Computed values

When Y2IrO5 (R-3m) is calculated with DFT-r2SCAN, the calculated band gap is 0.00 eV. When Y2AgCuO4 (R-3m) is calculated with DFT-r2SCAN, the calculated band gap is 2.35 eV. When Cu3MgRh2O6 (C2/m) is calculated with DFT-r2SCAN, the calculated band gap is 0.00 eV. We ran DFT-PBEsol on Ti2FeAl (Fm-3m) and found that its calculated band gap is 0.00 eV.